First-principles data

compound & case & theory & remark & activation barrier (from the adsorbed state) [eV] & transition-state energy (relative to the separated reactants) [eV] & reverse barrier (from the adsorbed products) [eV] \\
\hline
Si(111) with one H on each top Si atom & etch step (*Si)Ge(OH)3 + HF(g) + H2O(g) → *SiH + GeF(OH)3(g) + H2O(g) (HF breaking the last Ge-Si back bond, with H2O as the proton's relay), 1.15 nm² cell & ωB97M-V//r2SCAN+rVV10 with a CCSD(T) cluster correction & r2SCAN+rVV10 missed its lab check on barriers & 2.72 & 1.70 & 2.44 \\